## FrAu3Se2 (P-3m1), I substituting for Se, 1 in 12
r2SCAN results
unit-cell edge length a: 6.505 Å
mean dopant–neighbour distance over the 3 closest atoms: 3.124 Å
lattice volume change on a per-atom basis: 2.291 %

## MgVO3 (Cmcm), Bi substituting for Mg, 1 in 6
EV93 results
net spin magnetization integrated over the cell: 7.004 μB
largest on-site spin moment: 1.051 μB

## hexagonal ZnY6Te2 (P-62m, no. 189), neutral Zn-on-Te antisite defect, 27-atom cell
optB88-vdW results
D(E) averaged from about 0.4 eV below to about 0.4 eV above EF: 1.326 states/eV per atom

## monoclinic Hg3Pb3SeTe2S3 (Cm, no. 8)
r2SCAN results
formation enthalpy: -0.3 eV per atom